{"formula": "clean Cu(110)", "case": "HfCl4 adsorbed on a full inhibitor layer of aniline (bound by aniline → C6H6N* + ½ H2; 3.7 per nm²), 1.08 nm² cell", "xc": "r2SCAN+rVV10", "remark": "not checked against measurements", "molecular E_ads, negative for exothermic adsorption [eV]": -0.69}
{"formula": "clean TiN(100)", "case": "MoCl5 adsorbed on a full inhibitor layer of isopropanol (bound by iPrOH → C3H7O* + ½ H2; 5.0 per nm²), less one molecule per cell,, 1.78 nm² cell", "xc": "r2SCAN+rVV10", "remark": "not checked against measurements", "molecular E_ads, negative for exothermic adsorption [eV]": -3.96}
{"formula": "Cu2O(100) with 5.6 bridging OH per nm² (a model of copper's native oxide), carrying the product of CoCp(CO)2 → C7H4CoO2* + H* (by C-H scission)", "case": "H2 adsorbed, 1.43 nm² cell", "xc": "rev-vdW-DF2//r2SCAN+rVV10", "remark": "not checked against measurements; the precursor's own reaction is doubtful", "molecular E_ads, negative for exothermic adsorption [eV]": -0.10}
{"formula": "hydroxylated rutile SnO2(110), with 4.7 terminal OH and 4.7 bridging OH per nm²", "case": "HfCl4 adsorbed, 1.29 nm² cell", "xc": "r2SCAN+rVV10", "remark": "not checked against measurements; sensitive to the slab's thickness", "molecular E_ads, negative for exothermic adsorption [eV]": -1.91}
{"formula": "a-Al2O3/O-Co(C5H5)* with 7.2 OH nm⁻², formed via O-H* + CoCp2 → O-Co(C5H5)* + CpH", "case": "H2 adsorbed, 1.11 nm² cell", "xc": "optB88-vdW//r2SCAN+rVV10", "remark": "not checked against measurements; includes a rearrangement of the surface; its electronic state is in doubt; one patch of a glass that a learned potential made; the precursor's own reaction is doubtful; the slab has a lower form", "molecular E_ads, negative for exothermic adsorption [eV]": -0.11}
{"formula": "Si(100)-(2×1):NH2,H (one pair per dimer, NH2 confined to one side of the dimer row)", "case": "methoxo(methyl)bis(methylcyclopentadienyl)hafnium adsorbed, 1.18 nm² cell", "xc": "HSE06-D3(BJ)//r2SCAN+rVV10", "remark": "not checked against measurements; crowded by its periodic images", "molecular E_ads, negative for exothermic adsorption [eV]": -0.91}
{"formula": "clean Ru(0001)", "case": "tris(acetylacetonato)rhodium adsorbed, 1.57 nm² cell", "xc": "RPBE//r2SCAN+rVV10", "remark": "not checked against measurements; crowded by its periodic images; the adsorbed molecule has a nearly broken bond", "molecular E_ads, negative for exothermic adsorption [eV]": 1.16}
{"formula": "hydroxylated monoclinic ZrO2(-111) with 4.5 bridging OH nm⁻²", "case": "tetrakis(dimethylamido)zirconium adsorbed on a full inhibitor layer of acetylacetone (enol) (bound by Hacac + OH* → C5H7O2* + H2O; 3.0 per nm²), less one molecule per cell,, 1.33 nm² cell", "xc": "r2SCAN+rVV10", "remark": "not checked against measurements; the reference layer relaxed to a lower form", "molecular E_ads, negative for exothermic adsorption [eV]": -1.09}